{"compound": "Bi₄TeSO₁₂", "space_group": "#21", "method": "DFT-PBEsol", "remark": "doubtful: the cell and its end members may not have kept one structure", "Bi₂TeO₆–Bi₂SO₆ mixing energy (Ccce endmembers as reference) [meV per atom]": 24.41}